Within GGA-PBE, VTi$_{3}$Si$_{2}$Ge$_{2}$ (Pmmm, orthorhombic) is found to have a wavenumber of the lowest-lying optical phonon at the Brillouin zone centre (negative if imaginary) of 46.88 1/cm. Within SevenNet-0 (machine-learned potential), SnZrPb$_{2}$O$_{6}$ (I4/m, tetragonal) is found to have a wavenumber of the lowest-lying optical phonon at the Brillouin zone centre (negative if imaginary) of -83.92 1/cm. Within MEAM (force field), Cu$_{3}$Co$_{5}$ (Fmm2, orthorhombic) is found to have a wavenumber of the lowest-lying optical phonon at the Brillouin zone centre (negative if imaginary) of 135.5 1/cm. Within DFT-LDA, WZ indium monophosphide is found to have a wavenumber of the lowest-lying optical phonon at the Brillouin zone centre (negative if imaginary) of 50.83 1/cm. BaPI (Cc, monoclinic) (+2.4% biaxial strain parallel to (010)) was studied in GGA-PBE, where its wavenumber of the lowest-lying optical phonon at the Brillouin zone centre (negative if imaginary) equals 21.65 1/cm. WTcO6 (P4/mmm) was studied in PET-OMat-S (machine-learned potential), where its wavenumber of the lowest-lying optical phonon at the Brillouin zone centre (negative if imaginary) equals -97.03 1/cm. TaCrC$_{2}$ (P4/mmm, tetragonal) was studied in MACE-MPA-0 (machine-learned potential), where its wavenumber of the lowest-lying optical phonon at the Brillouin zone centre (negative if imaginary) equals -132.8 1/cm. MoO3-II (P21/m) (-0.8% uniaxial strain along [010]) was studied in rVV10, where its wavenumber of the lowest-lying optical phonon at the Brillouin zone centre (negative if imaginary) equals 90.60 1/cm. Al$_{2}$InSc$_{3}$N$_{6}$ (P3m1, trigonal) (under 6 GPa) was studied in GGA-PBEsol, where its wavenumber of the lowest-lying optical phonon at the Brillouin zone centre (negative if imaginary) equals 97.55 1/cm. beta-elemental tin was studied in GGA-PBEsol, where its wavenumber of the lowest-lying optical phonon at the Brillouin zone centre (negative if imaginary) equals 42.23 1/cm. Al$_{2}$GaAs$_{3}$ (I-4m2, tetragonal) (-2% biaxial strain parallel to (001)) was studied in GGA-PBE, where its wavenumber of the lowest-lying optical phonon at the Brillouin zone centre (negative if imaginary) equals 77.44 1/cm. Within GGA-PBEsol, AlGa$_{2}$LuO$_{6}$ (R3, rhombohedral) is found to have a wavenumber of the lowest-lying optical phonon at the Brillouin zone centre (negative if imaginary) of 139.1 1/cm, a ⟨ε$_{∞}$⟩ of 4.197, a direction-averaged n(0) of 2.049 and an optical anisotropy Δn (n$_{e}$ − n$_{o}$) of -0.040. Within PET-OMAD-S (machine-learned potential), Cd3Zn2S3Se2 (Cm) is found to have a wavenumber of the lowest-lying optical phonon at the Brillouin zone centre (negative if imaginary) of 41.85 1/cm. Within PET-MAD-S 1.6 (machine-learned potential), Zn$_{5}$Cd$_{3}$S$_{8}$ (P3m1, trigonal) is found to have a wavenumber of the lowest-lying optical phonon at the Brillouin zone centre (negative if imaginary) of 22.44 1/cm. Within PBE+D3(BJ), VS$_{2}$ (vanadium(IV) sulfide) (P-3m1, trigonal) (at the lattice parameters of HfS$_{2}$) is found to have a wavenumber of the lowest-lying optical phonon at the Brillouin zone centre (negative if imaginary) of -187.3 1/cm. PbKCl$_{3}$ (Pm-3m, cubic) was studied in SevenNet-l3i5 (machine-learned potential), where its wavenumber of the lowest-lying optical phonon at the Brillouin zone centre (negative if imaginary) equals -50.83 1/cm.